Relaxed structures from a DFT study of Al3Sc (Pm-3m); L12 structure, in tension along [210]

They can include metastable forms, forms that only their symmetry keeps from distorting, and reference structures, such as a clean host or a free molecule. Many lattices were held, and may come from another functional.

The crystal (Al3Sc), relaxed in r2SCAN with its tensile strain held at 1% and its other strains free:
{"group": "P2/m", "cell": {"a": 4.086, "b": 4.076, "c": 4.114, "beta": 90.52}, "sites": [["Al", "1e", 0.5, 0.5, 0], ["Al", "1f", 0, 0.5, 0.5], ["Al", "1g", 0.5, 0, 0.5], ["Sc", "1a", 0, 0, 0]]}

The crystal (Al3Sc), relaxed in r2SCAN with its tensile strain held at 2.5% and its other strains free:
{"group": "P2/m", "cell": {"a": 4.093, "b": 4.066, "c": 4.16, "beta": 91.32}, "sites": [["Al", "1e", 0.5, 0.5, 0], ["Al", "1f", 0, 0.5, 0.5], ["Al", "1g", 0.5, 0, 0.5], ["Sc", "1a", 0, 0, 0]]}

The crystal (Al3Sc), relaxed in r2SCAN with its tensile strain held at 5% and its other strains free:
{"group": "P2/m", "cell": {"a": 4.107, "b": 4.048, "c": 4.234, "beta": 92.73}, "sites": [["Al", "1e", 0.5, 0.5, 0], ["Al", "1f", 0, 0.5, 0.5], ["Al", "1g", 0.5, 0, 0.5], ["Sc", "1a", 0, 0, 0]]}

The crystal (Al3Sc), relaxed in r2SCAN with its tensile strain held at 7.5% and its other strains free:
{"group": "P2/m", "cell": {"a": 4.124, "b": 4.022, "c": 4.302, "beta": 94.26}, "sites": [["Al", "1e", 0.5, 0.5, 0], ["Al", "1f", 0, 0.5, 0.5], ["Al", "1g", 0.5, 0, 0.5], ["Sc", "1a", 0, 0, 0]]}

The crystal (Al3Sc), relaxed in r2SCAN with its tensile strain held at 10% and its other strains free:
{"group": "P2/m", "cell": {"a": 4.151, "b": 3.991, "c": 4.37, "beta": 95.71}, "sites": [["Al", "1e", 0.5, 0.5, 0], ["Al", "1f", 0, 0.5, 0.5], ["Al", "1g", 0.5, 0, 0.5], ["Sc", "1a", 0, 0, 0]]}

The crystal (Al3Sc), relaxed in r2SCAN with its tensile strain held at 12.5% and its other strains free:
{"group": "P2/m", "cell": {"a": 4.193, "b": 3.955, "c": 4.433, "beta": 97.18}, "sites": [["Al", "1e", 0.5, 0.5, 0], ["Al", "1f", 0, 0.5, 0.5], ["Al", "1g", 0.5, 0, 0.5], ["Sc", "1a", 0, 0, 0]]}

The crystal (Al3Sc), relaxed in r2SCAN with its tensile strain held at 15% and its other strains free:
{"group": "P2/m", "cell": {"a": 4.252, "b": 3.911, "c": 4.486, "beta": 98.77}, "sites": [["Al", "1e", 0.5, 0.5, 0], ["Al", "1f", 0, 0.5, 0.5], ["Al", "1g", 0.5, 0, 0.5], ["Sc", "1a", 0, 0, 0]]}

The crystal (Al3Sc), relaxed in r2SCAN with its tensile strain held at 20% and its other strains free:
{"group": "P2/m", "cell": {"a": 4.391, "b": 3.784, "c": 4.591, "beta": 101.75}, "sites": [["Al", "1e", 0.5, 0.5, 0], ["Al", "1f", 0, 0.5, 0.5], ["Al", "1g", 0.5, 0, 0.5], ["Sc", "1a", 0, 0, 0]]}

The crystal (Al3Sc), relaxed in r2SCAN with its tensile strain held at 18.75% and its other strains free:
{"group": "P2/m", "cell": {"a": 4.34, "b": 3.843, "c": 4.57, "beta": 101.03}, "sites": [["Al", "1e", 0.5, 0.5, 0], ["Al", "1f", 0, 0.5, 0.5], ["Al", "1g", 0.5, 0, 0.5], ["Sc", "1a", 0, 0, 0]]}

The crystal (Al3Sc), relaxed in r2SCAN with its tensile strain held at 17.5% and its other strains free:
{"group": "P2/m", "cell": {"a": 4.31, "b": 3.866, "c": 4.542, "beta": 100.29}, "sites": [["Al", "1e", 0.5, 0.5, 0], ["Al", "1f", 0, 0.5, 0.5], ["Al", "1g", 0.5, 0, 0.5], ["Sc", "1a", 0, 0, 0]]}

The crystal (Al3Sc), relaxed in PBEsol with its tensile strain held at 1% and its other strains free:
{"group": "P2/m", "cell": {"a": 4.076, "b": 4.066, "c": 4.104, "beta": 90.53}, "sites": [["Al", "1e", 0.5, 0.5, 0], ["Al", "1f", 0, 0.5, 0.5], ["Al", "1g", 0.5, 0, 0.5], ["Sc", "1a", 0, 0, 0]]}

The crystal (Al3Sc), relaxed in PBEsol with its tensile strain held at 2.5% and its other strains free:
{"group": "P2/m", "cell": {"a": 4.083, "b": 4.056, "c": 4.15, "beta": 91.33}, "sites": [["Al", "1e", 0.5, 0.5, 0], ["Al", "1f", 0, 0.5, 0.5], ["Al", "1g", 0.5, 0, 0.5], ["Sc", "1a", 0, 0, 0]]}

The crystal (Al3Sc), relaxed in PBEsol with its tensile strain held at 5% and its other strains free:
{"group": "P2/m", "cell": {"a": 4.096, "b": 4.037, "c": 4.223, "beta": 92.75}, "sites": [["Al", "1e", 0.5, 0.5, 0], ["Al", "1f", 0, 0.5, 0.5], ["Al", "1g", 0.5, 0, 0.5], ["Sc", "1a", 0, 0, 0]]}

The crystal (Al3Sc), relaxed in PBEsol with its tensile strain held at 7.5% and its other strains free:
{"group": "P2/m", "cell": {"a": 4.114, "b": 4.011, "c": 4.291, "beta": 94.26}, "sites": [["Al", "1e", 0.5, 0.5, 0], ["Al", "1f", 0, 0.5, 0.5], ["Al", "1g", 0.5, 0, 0.5], ["Sc", "1a", 0, 0, 0]]}

The crystal (Al3Sc), relaxed in PBEsol with its tensile strain held at 10% and its other strains free:
{"group": "P2/m", "cell": {"a": 4.139, "b": 3.979, "c": 4.359, "beta": 95.72}, "sites": [["Al", "1e", 0.5, 0.5, 0], ["Al", "1f", 0, 0.5, 0.5], ["Al", "1g", 0.5, 0, 0.5], ["Sc", "1a", 0, 0, 0]]}

The crystal (Al3Sc), relaxed in PBEsol with its tensile strain held at 12.5% and its other strains free:
{"group": "P2/m", "cell": {"a": 4.18, "b": 3.943, "c": 4.423, "beta": 97.18}, "sites": [["Al", "1e", 0.5, 0.5, 0], ["Al", "1f", 0, 0.5, 0.5], ["Al", "1g", 0.5, 0, 0.5], ["Sc", "1a", 0, 0, 0]]}

The crystal (Al3Sc), relaxed in PBEsol with its tensile strain held at 15% and its other strains free:
{"group": "P2/m", "cell": {"a": 4.242, "b": 3.897, "c": 4.474, "beta": 98.79}, "sites": [["Al", "1e", 0.5, 0.5, 0], ["Al", "1f", 0, 0.5, 0.5], ["Al", "1g", 0.5, 0, 0.5], ["Sc", "1a", 0, 0, 0]]}

The crystal (Al3Sc), relaxed in PBEsol with its tensile strain held at 20% and its other strains free:
{"group": "P2/m", "cell": {"a": 4.433, "b": 3.68, "c": 4.567, "beta": 101.64}, "sites": [["Al", "1e", 0.5, 0.5, 0], ["Al", "1f", 0, 0.5, 0.5], ["Al", "1g", 0.5, 0, 0.5], ["Sc", "1a", 0, 0, 0]]}

The crystal (Al3Sc), relaxed in PBEsol with its tensile strain held at 18.75% and its other strains free:
{"group": "P2/m", "cell": {"a": 4.338, "b": 3.818, "c": 4.555, "beta": 101.05}, "sites": [["Al", "1e", 0.5, 0.5, 0], ["Al", "1f", 0, 0.5, 0.5], ["Al", "1g", 0.5, 0, 0.5], ["Sc", "1a", 0, 0, 0]]}

The crystal (Al3Sc), relaxed in PBEsol with its tensile strain held at 17.5% and its other strains free:
{"group": "P2/m", "cell": {"a": 4.303, "b": 3.849, "c": 4.529, "beta": 100.3}, "sites": [["Al", "1e", 0.5, 0.5, 0], ["Al", "1f", 0, 0.5, 0.5], ["Al", "1g", 0.5, 0, 0.5], ["Sc", "1a", 0, 0, 0]]}

The crystal (Al3Sc), relaxed in RPBE with its tensile strain held at 1% and its other strains free:
{"group": "P2/m", "cell": {"a": 4.139, "b": 4.129, "c": 4.167, "beta": 90.53}, "sites": [["Al", "1e", 0.5, 0.5, 0], ["Al", "1f", 0, 0.5, 0.5], ["Al", "1g", 0.5, 0, 0.5], ["Sc", "1a", 0, 0, 0]]}

The crystal (Al3Sc), relaxed in RPBE with its tensile strain held at 2.5% and its other strains free:
{"group": "P2/m", "cell": {"a": 4.146, "b": 4.119, "c": 4.213, "beta": 91.37}, "sites": [["Al", "1e", 0.5, 0.5, 0], ["Al", "1f", 0, 0.5, 0.5], ["Al", "1g", 0.5, 0, 0.5], ["Sc", "1a", 0, 0, 0]]}

The crystal (Al3Sc), relaxed in RPBE with its tensile strain held at 5% and its other strains free:
{"group": "P2/m", "cell": {"a": 4.159, "b": 4.101, "c": 4.286, "beta": 92.83}, "sites": [["Al", "1e", 0.5, 0.5, 0], ["Al", "1f", 0, 0.5, 0.5], ["Al", "1g", 0.5, 0, 0.5], ["Sc", "1a", 0, 0, 0]]}

The crystal (Al3Sc), relaxed in RPBE with its tensile strain held at 7.5% and its other strains free:
{"group": "P2/m", "cell": {"a": 4.177, "b": 4.073, "c": 4.355, "beta": 94.36}, "sites": [["Al", "1e", 0.5, 0.5, 0], ["Al", "1f", 0, 0.5, 0.5], ["Al", "1g", 0.5, 0, 0.5], ["Sc", "1a", 0, 0, 0]]}

The crystal (Al3Sc), relaxed in RPBE with its tensile strain held at 10% and its other strains free:
{"group": "P2/m", "cell": {"a": 4.207, "b": 4.041, "c": 4.423, "beta": 95.81}, "sites": [["Al", "1e", 0.5, 0.5, 0], ["Al", "1f", 0, 0.5, 0.5], ["Al", "1g", 0.5, 0, 0.5], ["Sc", "1a", 0, 0, 0]]}

The crystal (Al3Sc), relaxed in RPBE with its tensile strain held at 12.5% and its other strains free:
{"group": "P2/m", "cell": {"a": 4.253, "b": 4.004, "c": 4.482, "beta": 97.39}, "sites": [["Al", "1e", 0.5, 0.5, 0], ["Al", "1f", 0, 0.5, 0.5], ["Al", "1g", 0.5, 0, 0.5], ["Sc", "1a", 0, 0, 0]]}

The crystal (Al3Sc), relaxed in RPBE with its tensile strain held at 15% and its other strains free:
{"group": "P2/m", "cell": {"a": 4.313, "b": 3.959, "c": 4.536, "beta": 98.96}, "sites": [["Al", "1e", 0.5, 0.5, 0], ["Al", "1f", 0, 0.5, 0.5], ["Al", "1g", 0.5, 0, 0.5], ["Sc", "1a", 0, 0, 0]]}

The crystal (Al3Sc), relaxed in RPBE with its tensile strain held at 20% and its other strains free:
{"group": "P2/m", "cell": {"a": 4.451, "b": 3.833, "c": 4.644, "beta": 101.92}, "sites": [["Al", "1e", 0.5, 0.5, 0], ["Al", "1f", 0, 0.5, 0.5], ["Al", "1g", 0.5, 0, 0.5], ["Sc", "1a", 0, 0, 0]]}

The crystal (Al3Sc), relaxed in RPBE with its tensile strain held at 18.75% and its other strains free:
{"group": "P2/m", "cell": {"a": 4.404, "b": 3.888, "c": 4.619, "beta": 101.23}, "sites": [["Al", "1e", 0.5, 0.5, 0], ["Al", "1f", 0, 0.5, 0.5], ["Al", "1g", 0.5, 0, 0.5], ["Sc", "1a", 0, 0, 0]]}

The crystal (Al3Sc), relaxed in RPBE with its tensile strain held at 17.5% and its other strains free:
{"group": "P2/m", "cell": {"a": 4.371, "b": 3.915, "c": 4.592, "beta": 100.49}, "sites": [["Al", "1e", 0.5, 0.5, 0], ["Al", "1f", 0, 0.5, 0.5], ["Al", "1g", 0.5, 0, 0.5], ["Sc", "1a", 0, 0, 0]]}
